Computed values

r2SCAN predicts that C1 Ge2 N1 Zr4 in No. 164 has an intrinsic resistivity at 300 K of 32.8 uOhm cm.